Calculated properties

* NiCa (P6_3/mmc, #194): r2SCAN+rVV10 optical dielectric constant (real part, 633 nm) -0.89, ε2 at 633 nm 10
* Al5Ni3 (C2/c, #15): r²SCAN optical dielectric constant (real part, 633 nm) -3.1, ε2 at 633 nm 28
* Ti4TaNi5Sn5 (R3m): r²SCAN optical dielectric constant (real part, 633 nm) 19, ε2 at 633 nm 27
* Y2PtAu (Amm2): r²SCAN optical dielectric constant (real part, 633 nm) -5.8, ε2 at 633 nm 10
* Ni3Tb2Si5 (Ibam, #72): r²SCAN optical dielectric constant (real part, 633 nm) 3.7, ε2 at 633 nm 18
* τ-MnAl (P4/mmm): r²SCAN optical dielectric constant (real part, 633 nm) -0.26, ε2 at 633 nm 18
* SrMg2In3 (P63/mmc): r²SCAN optical dielectric constant (real part, 633 nm) -23, ε2 at 633 nm 20
* RhLaBa2O6 (Fm-3m, #225): r²SCAN optical dielectric constant (real part, 633 nm) 3.9, ε2 at 633 nm 7.4
* BiAg4Sr (F-43m, #216): r²SCAN optical dielectric constant (real part, 633 nm) -4.5, ε2 at 633 nm 25
* Ga2Au2MgCa (P-3m1, #164): r²SCAN optical dielectric constant (real part, 633 nm) -12, ε2 at 633 nm 15
* MnVTa2 (P4/mmm, #123): r²SCAN optical dielectric constant (real part, 633 nm) 3.9, ε2 at 633 nm 24
* Zn5TaZr6 (Immm, #71): r²SCAN optical dielectric constant (real part, 633 nm) 5.8, ε2 at 633 nm 24
* CaIr2Al3 (Cmcm): r²SCAN optical dielectric constant (real part, 633 nm) -6.3, ε2 at 633 nm 10
* Sn2TaTi3C2 (P3m1, #156): r²SCAN optical dielectric constant (real part, 633 nm) 3.4, ε2 at 633 nm 15
* Ir3Ba4O10 (P2_1/c, #14): r²SCAN optical dielectric constant (real part, 633 nm) 3.4, ε2 at 633 nm 0.45
* ScSi2 (I4_1/amd, #141): r²SCAN optical dielectric constant (real part, 633 nm) 1.8, ε2 at 633 nm 21
* InPd2Ba2 (Fdd2, #43): r²SCAN optical dielectric constant (real part, 633 nm) -4.8, ε2 at 633 nm 12
* MnYbSi (Pnma, #62): r²SCAN optical dielectric constant (real part, 633 nm) 5.3, ε2 at 633 nm 20
* Sr3Pd2Cu3 (Cmcm): r²SCAN optical dielectric constant (real part, 633 nm) -2.3, ε2 at 633 nm 11
* TiO (P-6m2, #187): r2SCAN+U optical dielectric constant (real part, 633 nm) 19, ε2 at 633 nm 24
* Co2BaAsP (I4mm, #107): r²SCAN optical dielectric constant (real part, 633 nm) 1.1, ε2 at 633 nm 11
* AgCu4Tb (F-43m, #216): r²SCAN optical dielectric constant (real part, 633 nm) -3.0, ε2 at 633 nm 22
* Pt6Mg8Sb (R-3, #148): r²SCAN optical dielectric constant (real part, 633 nm) -7.7, ε2 at 633 nm 15
* Ca2SbS (R-3m, #166): r2SCAN+rVV10 optical dielectric constant (real part, 633 nm) 0.61, ε2 at 633 nm 1.6
* LaTiIr2Ga (I-4m2): r²SCAN optical dielectric constant (real part, 633 nm) 13, ε2 at 633 nm 17
* Ga2RuSc (Fm-3m, #225): r²SCAN optical dielectric constant (real part, 633 nm) 5.4, ε2 at 633 nm 17
* RhRu3 (P-6m2, #187): r²SCAN optical dielectric constant (real part, 633 nm) -0.83, ε2 at 633 nm 55
* ZnAgTi (P4/nmm, #129): r²SCAN optical dielectric constant (real part, 633 nm) -6.7, ε2 at 633 nm 22
* Ti4SnC2S (P-6m2): r²SCAN optical dielectric constant (real part, 633 nm) 1.3, ε2 at 633 nm 18
* In4YCa (Pmmm, #47): r²SCAN optical dielectric constant (real part, 633 nm) -6.0, ε2 at 633 nm 28
* Tl3Ca7N2 (Cmmm, #65): r²SCAN optical dielectric constant (real part, 633 nm) 4.3, ε2 at 633 nm 13
* ordered Ba0.5Ca0.5In0.5Ga0.5 (F-43m, #216): r²SCAN optical dielectric constant (real part, 633 nm) -8.5, ε2 at 633 nm 13